First-principles data

formula  theory  shortest C–Rh bond length between adsorbate and surface [Å]  shortest O–Rh bond length between adsorbate and surface [Å]  d_max(C-H) within the adsorbate [Å]  longest C–C bond in the adsorbed species [Å]  r(C–O) within the adsorbate [Å]
CH2CH(CH)O/Rh(211) adsorption system  rev-vdW-DF2  2.03  2.05  1.11  1.53  1.44